First-principles data

Q: What does HISS give for GeO2/Ge(111) interface with a nearby oxygen vacancy (interface 1, depth 3.0 Å into a-GeO2, 2 germanium neighbors) (remark: one site in one model; one charge is only metastable; the same calculation in HSE06 missed its lab check)?
A: The transition level above valence band of Ge (+1/0) is -1.83 eV.

Q: What does r²SCAN give for the V_O + 2H defect close to the HfO2/Ge(001) interface (0.4 Å deep in a-HfO2 from interface 1 (top (001) surface of Ge)) (remark: one site in one model; the passivant doesn't stay bonded at the defect; includes a wider rearrangement of the stack; the same calculation in HSE06 missed its lab check)?
A: The transition level above valence band of Ge (+2/0) is 0.25 eV.